First-principles data

Task: estimate the DFT-r2SCAN result for BaCuP2O7 (P-1, No. 2) (absolute temperature 300 K).
Answer: cutoff frequency for 50% of the phonon heat transport 52 cm-1 and cutoff frequency for 90% of the phonon heat transport 215 cm-1

Task: estimate the r2SCAN+U result for V2SiO5 (Fddd, No. 70) (absolute temperature 600 K).
Answer: cutoff frequency for 50% of the phonon heat transport 125 cm-1 and cutoff frequency for 90% of the phonon heat transport 288 cm-1

Q: What does DFT-r2SCAN give for Cu2Mg7O9 (P-1, No. 2) (absolute temperature 600 K)?
A: The cutoff frequency for 50% of the phonon heat transport is 104 cm-1 and the cutoff frequency for 90% of the phonon heat transport is 363 cm-1.

Task: estimate the DFT-r2SCAN result for CaAlAsO (P63mc, No. 186) (absolute temperature 600 K).
Answer: cutoff frequency for 50% of the phonon heat transport 80 cm-1 and cutoff frequency for 90% of the phonon heat transport 169 cm-1